Simulation summary

With RPBE, we obtain for an ordinary Si–Si bond in the vicinity of the interface of nitrided SiO2 with (001) silicon (1.2 Å into the Si from interface 1, total charge 0, reaction: Si-Si + HCl → Si-Cl + H-Si) (remark: one path at one site in one model; not checked against measurements) a formation energy of the initial state from the neutral site and gas-phase HCl of 0.28 eV and an energy change from the isolated neutral site and gaseous HCl to the final state of 0.76 eV.